Computed values

Pd4AuZn3 (P4/mmm); DFT (r2SCAN); orbital-resolved DOS at E_F for Pd 4d (eV⁻¹ per Pd atom): 0.14; orbital-resolved DOS at E_F for Au 5d (eV⁻¹ per Au atom): 0.064; orbital-resolved DOS at E_F for Zn 3d (eV⁻¹ per Zn atom): 0.009
YMg4Pd (Pmma); DFT (r2SCAN); orbital-resolved DOS at E_F for Y 4d (eV⁻¹ per Y atom): 1.45; orbital-resolved DOS at E_F for Pd 4d (eV⁻¹ per Pd atom): 0.11
Zr2GaSb (P21/m); DFT (r2SCAN); orbital-resolved DOS at E_F for Zr 4d (eV⁻¹ per Zr atom): 0.56; orbital-resolved DOS at E_F for Ga 4s (eV⁻¹ per Ga atom): 0.010; orbital-resolved DOS at E_F for Ga 4p (eV⁻¹ per Ga atom): 0.099; orbital-resolved DOS at E_F for Sb 5s (eV⁻¹ per Sb atom): 0.008; orbital-resolved DOS at E_F for Sb 5p (eV⁻¹ per Sb atom): 0.085
La4CoSi (P-1); DFT (r2SCAN); orbital-resolved DOS at E_F for La 5d (eV⁻¹ per La atom): 0.73; orbital-resolved DOS at E_F for La 4f (eV⁻¹ per La atom): 0.074; orbital-resolved DOS at E_F for Co 3d (eV⁻¹ per Co atom): 0.65; orbital-resolved DOS at E_F for Si 3p (eV⁻¹ per Si atom): 0.24
EuAl3AmO7 (Cmm2); DFT (r2SCAN); orbital-resolved DOS at E_F for Eu 5d (eV⁻¹ per Eu atom): 0.039; orbital-resolved DOS at E_F for Eu 4f (eV⁻¹ per Eu atom): 4.77; orbital-resolved DOS at E_F for Al 3p (eV⁻¹ per Al atom): 0.007; orbital-resolved DOS at E_F for Am 6d (eV⁻¹ per Am atom): 0.062; orbital-resolved DOS at E_F for Am 5f (eV⁻¹ per Am atom): 4.38; orbital-resolved DOS at E_F for O 2p (eV⁻¹ per O atom): 0.045
Ti6ON (P-31c); DFT (r2SCAN); orbital-resolved DOS at E_F for Ti 3d (eV⁻¹ per Ti atom): 0.60; orbital-resolved DOS at E_F for O 2p (eV⁻¹ per O atom): 0.024; orbital-resolved DOS at E_F for N 2p (eV⁻¹ per N atom): 0.031
LaIr2SnSb (P4/nmm); DFT (r2SCAN); orbital-resolved DOS at E_F for Sb 5p (eV⁻¹ per Sb atom): 0.28
Sr4Se3 (R-3m); r²SCAN+rVV10; orbital-resolved DOS at E_F for Sr 4d (eV⁻¹ per Sr atom): 0.30; orbital-resolved DOS at E_F for Se 4p (eV⁻¹ per Se atom): 0.006
Ag2AlGeTe4 (Pmn2_1); r²SCAN+rVV10; orbital-resolved DOS at E_F for Ag 4d (eV⁻¹ per Ag atom): 0.034; orbital-resolved DOS at E_F for Al 3p (eV⁻¹ per Al atom): 0.096; orbital-resolved DOS at E_F for Ge 4s (eV⁻¹ per Ge atom): 0.30; orbital-resolved DOS at E_F for Ge 4p (eV⁻¹ per Ge atom): 0.064; orbital-resolved DOS at E_F for Te 5s (eV⁻¹ per Te atom): 0.013; orbital-resolved DOS at E_F for Te 5p (eV⁻¹ per Te atom): 0.25
YMgAuGa (F-43m); DFT (r2SCAN); orbital-resolved DOS at E_F for Y 4d (eV⁻¹ per Y atom): 0.40; orbital-resolved DOS at E_F for Au 5d (eV⁻¹ per Au atom): 0.068; orbital-resolved DOS at E_F for Ga 4s (eV⁻¹ per Ga atom): 0.031; orbital-resolved DOS at E_F for Ga 4p (eV⁻¹ per Ga atom): 0.39
ScNi6P4 (P-6m2); DFT (r2SCAN); orbital-resolved DOS at E_F for Sc 3d (eV⁻¹ per Sc atom): 0.38; orbital-resolved DOS at E_F for Ni 3d (eV⁻¹ per Ni atom): 0.40; orbital-resolved DOS at E_F for P 3p (eV⁻¹ per P atom): 0.27
Y2RuPdAl4 (Amm2); DFT (r2SCAN); orbital-resolved DOS at E_F for Y 4d (eV⁻¹ per Y atom): 0.79; orbital-resolved DOS at E_F for Ru 4d (eV⁻¹ per Ru atom): 0.66; orbital-resolved DOS at E_F for Pd 4d (eV⁻¹ per Pd atom): 0.15; orbital-resolved DOS at E_F for Al 3p (eV⁻¹ per Al atom): 0.45
Mg2NiCu (P4/mmm); DFT (r2SCAN); orbital-resolved DOS at E_F for Ni 3d (eV⁻¹ per Ni atom): 0.47; orbital-resolved DOS at E_F for Cu 3d (eV⁻¹ per Cu atom): 0.063
Sc5Zn4Ga (P4/mmm); DFT (r2SCAN); orbital-resolved DOS at E_F for Sc 3d (eV⁻¹ per Sc atom): 1.12; orbital-resolved DOS at E_F for Zn 3d (eV⁻¹ per Zn atom): 0.020; orbital-resolved DOS at E_F for Ga 4s (eV⁻¹ per Ga atom): 0.015; orbital-resolved DOS at E_F for Ga 4p (eV⁻¹ per Ga atom): 0.20
ZrRhB4 (Pbam); DFT (r2SCAN); orbital-resolved DOS at E_F for Zr 4d (eV⁻¹ per Zr atom): 0.55; orbital-resolved DOS at E_F for Rh 4d (eV⁻¹ per Rh atom): 0.63; orbital-resolved DOS at E_F for B 2p (eV⁻¹ per B atom): 0.13
YZnGa2Al (I-4m2); DFT (r2SCAN); orbital-resolved DOS at E_F for Y 4d (eV⁻¹ per Y atom): 0.85; orbital-resolved DOS at E_F for Zn 3d (eV⁻¹ per Zn atom): 0.020; orbital-resolved DOS at E_F for Ga 4s (eV⁻¹ per Ga atom): 0.15; orbital-resolved DOS at E_F for Ga 4p (eV⁻¹ per Ga atom): 0.22; orbital-resolved DOS at E_F for Al 3p (eV⁻¹ per Al atom): 0.16
Mg5Au2Ge (Pbam); DFT (r2SCAN); orbital-resolved DOS at E_F for Au 5d (eV⁻¹ per Au atom): 0.034; orbital-resolved DOS at E_F for Ge 4s (eV⁻¹ per Ge atom): 0.031; orbital-resolved DOS at E_F for Ge 4p (eV⁻¹ per Ge atom): 0.55
Ba6Ga2I3Br (C2/m); r²SCAN+rVV10; orbital-resolved DOS at E_F for Ba 5d (eV⁻¹ per Ba atom): 0.47; orbital-resolved DOS at E_F for Ga 4s (eV⁻¹ per Ga atom): 0.004; orbital-resolved DOS at E_F for Ga 4p (eV⁻¹ per Ga atom): 0.75; orbital-resolved DOS at E_F for I 5p (eV⁻¹ per I atom): 0.017; orbital-resolved DOS at E_F for Br 4p (eV⁻¹ per Br atom): 0.012
Ag3Au4Ge (I4/mmm); DFT (r2SCAN); orbital-resolved DOS at E_F for Ag 4d (eV⁻¹ per Ag atom): 0.042; orbital-resolved DOS at E_F for Au 5d (eV⁻¹ per Au atom): 0.083; orbital-resolved DOS at E_F for Ge 4s (eV⁻¹ per Ge atom): 0.062; orbital-resolved DOS at E_F for Ge 4p (eV⁻¹ per Ge atom): 0.56
MgTiRhZn (P4mm); DFT (r2SCAN); orbital-resolved DOS at E_F for Ti 3d (eV⁻¹ per Ti atom): 1.36; orbital-resolved DOS at E_F for Rh 4d (eV⁻¹ per Rh atom): 0.26; orbital-resolved DOS at E_F for Zn 3d (eV⁻¹ per Zn atom): 0.020
Rh2TiAl (I4/mmm); DFT (r2SCAN); orbital-resolved DOS at E_F for Rh 4d (eV⁻¹ per Rh atom): 0.29; orbital-resolved DOS at E_F for Ti 3d (eV⁻¹ per Ti atom): 0.43; orbital-resolved DOS at E_F for Al 3p (eV⁻¹ per Al atom): 0.17
Ca2Ir2In3Ga (Cm); DFT (r2SCAN); orbital-resolved DOS at E_F for Ca 3d (eV⁻¹ per Ca atom): 0.30; orbital-resolved DOS at E_F for Ir 5d (eV⁻¹ per Ir atom): 0.49; orbital-resolved DOS at E_F for In 5s (eV⁻¹ per In atom): 0.061; orbital-resolved DOS at E_F for In 5p (eV⁻¹ per In atom): 0.47; orbital-resolved DOS at E_F for Ga 4s (eV⁻¹ per Ga atom): 0.055; orbital-resolved DOS at E_F for Ga 4p (eV⁻¹ per Ga atom): 0.45
NbRuGa (P6_3/mmc); DFT (r2SCAN); orbital-resolved DOS at E_F for Nb 4d (eV⁻¹ per Nb atom): 0.59; orbital-resolved DOS at E_F for Ru 4d (eV⁻¹ per Ru atom): 0.78; orbital-resolved DOS at E_F for Ga 4s (eV⁻¹ per Ga atom): 0.008; orbital-resolved DOS at E_F for Ga 4p (eV⁻¹ per Ga atom): 0.14
Ta3C2 (R-3c); DFT (r2SCAN); orbital-resolved DOS at E_F for Ta 5d (eV⁻¹ per Ta atom): 0.66; orbital-resolved DOS at E_F for C 2p (eV⁻¹ per C atom): 0.17
Cu2AuIn (Pmmn); DFT (r2SCAN); orbital-resolved DOS at E_F for Cu 3d (eV⁻¹ per Cu atom): 0.093; orbital-resolved DOS at E_F for Au 5d (eV⁻¹ per Au atom): 0.088; orbital-resolved DOS at E_F for In 5s (eV⁻¹ per In atom): 0.11; orbital-resolved DOS at E_F for In 5p (eV⁻¹ per In atom): 0.42
Ba3Pd4In2 (C2/m); DFT (r2SCAN); orbital-resolved DOS at E_F for Ba 5d (eV⁻¹ per Ba atom): 0.42; orbital-resolved DOS at E_F for Pd 4d (eV⁻¹ per Pd atom): 0.15; orbital-resolved DOS at E_F for In 5s (eV⁻¹ per In atom): 0.068; orbital-resolved DOS at E_F for In 5p (eV⁻¹ per In atom): 0.57
Sr2Cu4SnAs3 (P-4m2); DFT (r2SCAN); orbital-resolved DOS at E_F for Sr 4d (eV⁻¹ per Sr atom): 0.18; orbital-resolved DOS at E_F for Cu 3d (eV⁻¹ per Cu atom): 0.18; orbital-resolved DOS at E_F for Sn 5s (eV⁻¹ per Sn atom): 0.078; orbital-resolved DOS at E_F for Sn 5p (eV⁻¹ per Sn atom): 0.50; orbital-resolved DOS at E_F for As 4s (eV⁻¹ per As atom): 0.028; orbital-resolved DOS at E_F for As 4p (eV⁻¹ per As atom): 0.44
Zr2MnNi9 (P4/mmm); DFT (r2SCAN); orbital-resolved DOS at E_F for Zr 4d (eV⁻¹ per Zr atom): 0.22; orbital-resolved DOS at E_F for Mn 3d (eV⁻¹ per Mn atom): 0.25; orbital-resolved DOS at E_F for Ni 3d (eV⁻¹ per Ni atom): 0.37
Ba2Zn3Ga5 (P-4m2); DFT (r2SCAN); orbital-resolved DOS at E_F for Ba 5d (eV⁻¹ per Ba atom): 0.57; orbital-resolved DOS at E_F for Zn 3d (eV⁻¹ per Zn atom): 0.010; orbital-resolved DOS at E_F for Ga 4s (eV⁻¹ per Ga atom): 0.048; orbital-resolved DOS at E_F for Ga 4p (eV⁻¹ per Ga atom): 0.34
WMoCo6 (Pmm2); DFT (r2SCAN); orbital-resolved DOS at E_F for W 5d (eV⁻¹ per W atom): 0.42; orbital-resolved DOS at E_F for Mo 4d (eV⁻¹ per Mo atom): 0.51; orbital-resolved DOS at E_F for Co 3d (eV⁻¹ per Co atom): 0.79
MnAu3 (I4/mmm); DFT (r2SCAN); orbital-resolved DOS at E_F for Mn 3d (eV⁻¹ per Mn atom): 0.31; orbital-resolved DOS at E_F for Au 5d (eV⁻¹ per Au atom): 0.084
CaIn3Bi4 (C2/m); r²SCAN+rVV10; orbital-resolved DOS at E_F for Ca 3d (eV⁻¹ per Ca atom): 0.29; orbital-resolved DOS at E_F for In 5s (eV⁻¹ per In atom): 0.11; orbital-resolved DOS at E_F for In 5p (eV⁻¹ per In atom): 0.23; orbital-resolved DOS at E_F for Bi 6s (eV⁻¹ per Bi atom): 0.036; orbital-resolved DOS at E_F for Bi 6p (eV⁻¹ per Bi atom): 0.49